First-principles data

## O₆PbSr₂W (P2₁/c)
DD-r2SCANH with spin-orbit coupling results
DD-r2SCANH minimum direct gap minus fundamental gap: 0.06 eV

## Al₄LaNi (Cmcm), compare: mixture
LDA against the same mixture results
E(compound) − E(competing-phase mixture) in DFT-LDA: 6 meV per atom